When 1T-NbS₂ is calculated with r2SCAN+D3(BJ), the density of states N(E) averaged over approximately EF ± 0.2 eV is 0.597 states/eV per atom and the average band velocity magnitude at EF is 4.539 10⁵ m/s.
We ran TASK on NaCuCdS₂ [P3m1, no. 156] (at 1.5 GPa) and found that its computed min. direct gap is 1.278 eV.
When Na₂SrSe₂ [P-3m1, no. 164] ((11-20)-plane biaxial strain: -1%) is calculated with PBEsol (remark: doubtful: two programs disagree under PBEsol), the directional harmonic mean hole mass ⟨1/mh*⟩⁻¹ is 0.708 mₑ.
We ran r2SCAN+D3(BJ) on Nb₂Se [P4/nmm, no. 129] ((001)-plane biaxial strain: +2%) and found that its density of states N(E) averaged over approximately EF ± 0.2 eV is 0.560 states/eV per atom, its energy relative to the unstrained structure is 15.86 meV atom⁻¹ and its mean in-plane stress (negative in compression) is 6.627 GPa.
We ran PET-MAD-S 1.6 (machine-learned potential) on Hg₂CdSTe₂ [I-4m2, no. 119] (lattice fixed to that of Hg₂ZnSTe₂) and found that its Hill shear modulus is 12.31 GPa, its Young's modulus E in the Hill approximation is 34.59 GPa, its elastic tensor component C11 is 85.24 GPa, its elastic tensor component C12 is 42.83 GPa, its elastic tensor component C13 is 56.02 GPa and its elastic tensor component C33 is 69.75 GPa.
We ran MACE-MPA-0 (machine-learned potential) on CoFe₂Ni₉ [P4/mmm, no. 123] (remark: without LO-TO splitting) and found that its maximum zone-center phonon frequency (no LO-TO splitting) is 266 1/cm.
When NaAlSiSe₄ [I-4, no. 82] (lattice fixed to that of NaAlSiS₄) is calculated with DSH, the computed band-gap energy is 4.60 eV.
When W2MoSe3STe2 [P1] (Cm order with 17% unlike pairs) is calculated with HSE06+D3, the mean atomic volume is 21.6 Å^3/atom.
When La₂In₂SeS₅ [Cm, no. 8] is calculated with HSE06+D3, the computed band-gap energy is 1.23 eV.
We ran HSE06 on Cs₂Rb₂AgAuP₂ [C2, no. 5] (strained +3.6% in shear between [010] and [100]) and found that its me* is 0.46 mₑ.
We ran HSE06 on Ga₂Sb₄N₃P₃ [P3m1, no. 156] (lattice fixed to that of Ga₂Al₄N₃P₃) and found that its density of states N(E) averaged over approximately EF ± 0.4 eV is 0.233 states/eV per atom.
When Ti₂Ge [I4/mcm, no. 140] is calculated with r2SCAN, the elastic tensor component C33 is 275.7 GPa, the elastic tensor component C44 is 120.1 GPa, the Poisson's ratio from the Hill-averaged bulk and shear moduli is 0.211, the polycrystalline longitudinal elastic wave velocity vl is 6.853 km/s, the transverse sound velocity vt of the polycrystalline aggregate is 4.148 km/s and the elastic Debye temperature θD is 540.1 K.
When SnHgZn₂S₄ [I-42m, no. 121] ((001)-plane biaxial strain: -3%) is calculated with r2SCAN, the computed band-gap energy is 1.27 eV.
When TiCr₂AlC₂ [P6₃/mmc, no. 194] (strained +3.38% in shear between [11-20] and [0001]) is calculated with PBEsol, the mean nearest-neighbor separation is 2.076 Å, the shortest Ti–X distance (X in the first shell) is 2.111 Å and the distance from titanium to the furthest atom in its first coordination sphere is 2.142 Å.
When La₈P₄Se₂S [C2/m, no. 12] (-0.8% strain applied along the [010] axis) is calculated with r2SCAN, the a is 12.05 Å, the cell length b is 11.97 Å, the c-axis length is 8.538 Å, the mass density is 5.421 g/cm3, the mean nearest-neighbor separation is 2.971 Å and the shortest La–X distance (X in the first shell) is 2.936 Å.
When Cd₂AlO₄ [I4/mmm, no. 139] is calculated with LDA, the density of states N(E) averaged over approximately EF ± 0.2 eV is 0.926 states/eV per atom.
When Sc₄AsO₄ [I4/m, no. 87] is calculated with MACE-MPA-0 (machine-learned potential), the Hill shear modulus is 70.11 GPa, the Young's modulus E in the Hill approximation is 178.5 GPa, the elastic tensor component C11 is 231.1 GPa, the elastic tensor component C12 is 54.43 GPa, the elastic tensor component C13 is 84.72 GPa and the elastic tensor component C33 is 281.2 GPa.
We ran MS2 on ordered W₀.₇₅Mo₀.₂₅O₃ [I4mm, no. 107] (at 9 GPa) (remark: doubtful) and found that its me* is 0.24 mₑ.
We ran rVV10 on GaNBr [C2/m, no. 12] and found that its directional harmonic mean hole mass ⟨1/mh*⟩⁻¹ is 0.576 mₑ.
When Rb₅AuO₂Se [P4/mmm, no. 123] is calculated with WC (remark: doubtful: it includes the strain energy of another functional's geometry), the formation energy per atom is -1.03 eV per atom.
We ran TPSS on double perovskite Sr₂AlTaO₆ and found that its computed min. direct gap is 3.803 eV.
We ran PET-OMat-S (machine-learned potential) on Ni₄CuSn₂Sb [I4/mmm, no. 139] and found that its wavenumber of the lowest-lying optical phonon at the Brillouin zone centre (negative if imaginary) is -109.3 1/cm.
When HfZrPt₂Pd₄ [P4/mmm, no. 123] (ε_biax = +1.6% in the (110) plane, all other strains zero) is calculated with PBEsol, the energy relative to the unstrained structure is 11.52 meV atom⁻¹ and the mean in-plane stress (negative in compression) is 7.101 GPa.
When SrAg₂Te₂ [P-3m1, no. 164] is calculated with r2SCAN+D3(BJ), the mean atomic volume is 28.7 Å^3/atom.
When LaAu2Li2 [I4/mmm] is calculated with GAM, the computed band-gap energy is 0.00 eV.
When Rh8Ge [I4/mmm] (-3% biaxial strain in the (110) plane) is calculated with HSE06, the computed band-gap energy is 0.00 eV.
When MoCr₅AlGa [Pmm2, no. 25] ((001)-plane biaxial strain: +1.2%) is calculated with r2SCAN, the mean atomic volume is 12.6 Å^3/atom.
When ZrTiMn₂Co₂ [P-4m2, no. 115] is calculated with PBEsol, the a is 4.770 Å, the c-axis length is 6.760 Å, the mass density is 7.920 g/cm3 and the mean nearest-neighbor separation is 2.508 Å.
We ran vdW-DF2 on Ag8Al [I4/mmm] and found that its formation energy per atom is 0.00 eV per atom.
When Sr2NiTaO6 [Fm-3m] is calculated with r2SCAN (remark: doubtful: two programs disagree under PBEsol), the k (589 nm) is 0.161 and the k (193 nm) is 1.620.
We ran TASK on Ru₄Pd₄Ni [I4/mmm, no. 139] and found that its computed band-gap energy is 0.00 eV.
We ran LDA on ScIn₅B₂N₈ [P3m1, no. 156] (remark: doubtful: it includes the strain energy of another functional's geometry) and found that its formation energy per atom is -0.46 eV per atom.